First-principles data

[r2SCAN+rVV10] InCl3 adsorbed on a free monolayer of MoS2, coverage 0.72 per nm², intact (remark: not checked against measurements; counts from the monomer, though the vapour can be largely dimers): adsorption energy E_ads (negative = exothermic) = -0.79 eV
[r2SCAN+rVV10] polar orthorhombic (Pca21) HfO2 with Ba on 3.12% of the cation sites and compensating vacancies on 1.56% of the O sites, stress-free, one quasi-random Hf31BaO63 cell, single domain, axis 1 the long one and 3 along the polarization as counted from fluorite (remark: not checked against measurements): elastic stiffness constant C44 = 95 GPa, elastic stiffness constant C55 = 92 GPa, elastic stiffness constant C66 = 127 GPa
[binary-encounter-Bethe (BEB) theory on Hartree-Fock orbitals with an ωB97M-V threshold] gaseous AlI, name: aluminium monoiodide (remark: not checked against measurements): Maxwellian-averaged ionization rate coefficient at an electron temperature of 2 eV = 7.8e-16 m³/s, Maxwellian-averaged ionization rate coefficient at an electron temperature of 3 eV = 4.9e-15 m³/s, Maxwellian-averaged ionization rate coefficient at an electron temperature of 5 eV = 2.5e-14 m³/s, Maxwellian-averaged ionization rate coefficient at an electron temperature of 10 eV = 9.5e-14 m³/s
[PBE0-D3(BJ)//ωB97X-D3(BJ)] gaseous W(SiH3O)2Cl2 (remark: strong spin-orbit coupling is left out): singlet–triplet splitting E(S) − E(T) = 12.4 kJ mol⁻¹
[LAK on r2SCAN geometries] glassy InGaZnO4, Ga atom (bonded to 4 O; 3.88 Å from the defect) at an O vacancy holding two H (charge +2; as one H on metal and a hydroxyl; the missing O was bonded to 3 In and 1 Zn; nearest metals In at 2.0 Å, In at 2.3 Å, In at 2.4 Å, Zn at 2.4 Å and Zn at 3.0 Å) (remark: such values missed their lab check; a learned potential made the glass): ⁷¹Ga quadrupole coupling constant (C_Q) = -9.4 MHz
[transition-state theory on rev-vdW-DF2//r2SCAN+rVV10] clean m-HfO2(-111), ligand transfer O* + PCl3 → O-PCl2* + Cl*, which hands Cl to a top Hf atom (originally bonded to 6 O), surface area of 1.31 nm² per cell (remark: not checked against measurements; the ligand ends on another atom): lg(k/s⁻¹) at 150 °C, reactant already adsorbed = 12.0
[HISS + transition-state theory with r2SCAN prefactors] V_O containing one H in amorphous In_4Ga_1Zn_1O_x, average over sites (remark: a learned potential made the glass; not checked against measurements; in r2SCAN it would probably ionise first at some sites): base-10 logarithm of the transition-state-theory rate (per second) of the lowest-barrier H hop between metal neighbors, q = +1, 100 °C = -9.4, base-10 logarithm of the transition-state-theory rate (per second) of the lowest-barrier H hop between metal neighbors, q = +1, 250 °C = -2.8, base-10 logarithm of the transition-state-theory rate (per second) of the lowest-barrier H hop between metal neighbors, q = +1, 400 °C = 0.8
[HSE06 + Boltzmann transport with a constant mean free path] tetragonal La2Cu2In (space group P4/mbm, No. 127), after r2SCAN structural relaxation (remark: the same calculation in r2SCAN missed its lab check; the mean Hall coefficient's sign depends on the scattering that is assumed): normal Hall coefficient at 295 K (low field along a, negative for n-type conduction) = 0.275 ×10⁻¹⁰ m³/C, low-field ordinary Hall coefficient R_H at 295 K for B ∥ c = 5.05 ×10⁻¹⁰ m³/C, orientation-averaged normal Hall coefficient at 295 K (low field, negative for n-type conduction) = 1.87 ×10⁻¹⁰ m³/C
[rev-vdW-DF2] gaseous Ga(C3H9As)Br3 (C3H9As has SMILES C[As](C)C), from the crystal with space group P21/m, 2 formula units per primitive cell: total dipole moment = 7.83 D, lowest harmonic frequency = 19 cm-1, average Ga–Br bond length = 2.331 Å, average Ga–As bond length = 2.497 Å
[RPBE//rev-vdW-DF2] the reaction CH2OH* → CH2* + OH* on W(110): activation energy from the adsorbed reactant = 0.21 eV
[rev-vdW-DF2//r2SCAN+rVV10] bare buckled-dimer Ge(100), p(2×2) cell, following fluorine adsorption to 12.5 × 10¹⁴ cm⁻², removal of one surface atom as GeF4(g), surface area of 1.28 nm² per cell (remark: not checked against measurements; a rebuilt layer, which a real surface needn't reach; an upper bound): energy cost of removal at the easiest site found, with any ligands abstracted from the surface = 1.31 eV
[r2SCAN with HSE06 band edges] tetragonal BaTiO3 (space group P4mm, No. 99), substitutional Si impurity at the Ti site, μ_i = μ_i(pure element) for every species (remark: the perfect host is probably unstable at 0 K; not checked against measurements): defect formation energy with E_F halfway between the VBM and CBM = 2.45 eV, q minimizing the formation energy E_f(q) at E_F = E_g/2 above the VBM = 0.00 e
[r2SCAN+rVV10] initially clean bixbyite In2O3(111) after adsorption of 5.1 HBr/nm², surface area of 1.78 nm² per cell (remark: a rebuilt layer, which a real surface needn't reach): shift of the vacuum level from the unmodified surface, relative to the potential deep in the slab = 1.18 eV
[PBEsol + defect scattering theory] CoSi (space group P213), Hf on Si's site (remark: not checked against measurements; only the initial slope, as a whole at.% may add far less): residual resistivity per atomic percent in the dilute limit = 122 μΩ cm per at.%
[B3LYP-D4/C-PCM with no outer waters] aqueous [BF3(OH)]⁻, tetrahedral, singlet: minimum boron-to-fluorine bond distance = 1.420 Å, longest B–F bond length = 1.430 Å, B–OH bond length = 1.436 Å
[HSE06 ΔSCF on r2SCAN geometries] α-quartz SiO2, Zr–O defect pair (Zr_{Si}–O_{i}), charge -2, atom: O with 1 Si at 1.71 Å and 1 Zr at 1.96 Å, part of the defect (remark: such values missed their lab check): O 1s core-level shift relative to the perfect crystal = -4.74 eV
[ωB97M-V/SMD//B3LYP-D4] second intermediate in the aqueous cleavage of the Si-N bond of Si(OSiH3)(NH2)2-NHSiH3 (a cluster model of silicon oxynitride) by acid hydrolysis with H3O⁺, 3 further explicit waters, etchant at 1 mol/L, associative path; at this point: adduct: Wiberg bond order between the central Si and the leaving N = 0.77, partial charge on the central Si from IAO population analysis = 1.77 e, IAO atomic charge on the departing N atom = -1.18 e
[rev-vdW-DF2] the reaction MoH2Cp2* → MoHCp2* + H* on Mo(110) precovered with 11.4 NH per nm², 1.75 nm² cell (remark: this method missed its lab check on clean surfaces' barriers; it may split as it lands): activation energy from the adsorbed reactant = 1.80 eV
[rev-vdW-DF2//r2SCAN+rVV10] bare Ru(0001), reaction Ru(dmbd)(CO)3 → Ru(dmbd)(CO)2* + CO* (Ru(dmbd)(CO)3 = tricarbonyl(2,3-dimethylbutadiene)ruthenium) at a full inhibitor layer of ethanol (bound by EtOH → C2H5O* + ½ H2; 5.7 per nm²), 1.57 nm² cell (remark: not checked against measurements; from a constrained structure, not a true saddle; the inhibitors move aside, over an unknown barrier; the top may be a constrained point on the way into the layer): energy of the transition state with respect to the separated reactants = 1.12 eV
[DFT-r2SCAN] amorphous multicomponent oxide with In, Ga and Zn cations in a mole ratio of 5:1:6, O atom (bonded to 4 In; 3.06 Å from the defect) at an O vacancy holding two H (charge +2; as one H on metal and a hydroxyl; the missing O was bonded to 3 In; nearest metals In at 2.0 Å, In at 2.3 Å, In at 2.6 Å, In at 2.9 Å and In at 3.3 Å) (remark: not checked against measurements; a learned potential made the glass; without the cell's charged background, about 0.2 eV higher per unit of positive charge; with the core hole its sign may differ): initial-state O 1s binding energy relative to the average for oxygen in the defect-free film = 0.66 eV, initial-state oxygen 1s core-electron binding energy minus that of the same atom without the defect = 0.01 eV
[HSE06-D3(BJ)//r2SCAN+rVV10] zinc-blende ZnS(110), with one H2S for each top Zn, a third of them split into SH and H, reaction S-H* + Hf(NMe2)4 → S-Hf(NMe2)3* + HNMe2 (first ligand exchange), A = 1.22 nm² per surface cell (remark: r2SCAN+rVV10 missed its lab check on barriers; no saddle was found; the barrier from the intact adsorbed state is unknown; the reference surface relaxed to a lower form): energetic span of the reaction path, desorption included (largest rise from any state to a later one) = 0.55 eV
[r2SCAN+rVV10] H-covered Si(110), neutral In atom on Si's site, 1.25 nm² cell: Hirshfeld charge of the In atom (in the top atomic layer) = 0.16 e, Hirshfeld charge of the In atom (in the second atomic layer) = 0.10 e, Hirshfeld charge of the In atom (in the third atomic layer) = 0.09 e, Hirshfeld charge of the In atom (in the fourth atomic layer) = 0.08 e, Hirshfeld charge of the In atom (in the sixth atomic layer) = 0.08 e, Hirshfeld charge of the In atom (in the top atomic layer, without that site's H) = 0.21 e
[r2SCAN ΔSCF on r2SCAN+rVV10 geometries] clean (10-10)-oriented GaN surface, O atom (in C2H5O; bonded to C, and to Ga of the surface) of reacted EtOH (split into C2H5O (on Ga) and H (on N)), adsorbed at an areal density of 1.01/nm² (remark: not checked against measurements; other products may be lower): core-level O 1s binding-energy shift (relative to O bonded to H and C in gaseous EtOH) = -3.39 eV, initial-state part of the O 1s shift (relative to O bonded to H and C in gaseous EtOH) = -0.74 eV, final-state (screening) part of the O 1s shift (relative to O bonded to H and C in gaseous EtOH) = -2.65 eV
[RPBE//rev-vdW-DF2] surface reaction acac(ads) + O(ads) → CH3C(O)CHC(CH2)O(ads) + OH(ads) on Pt(111), acac: acetylacetonate (remark: not checked against measurements): energy of reaction with all species adsorbed separately = -0.21 eV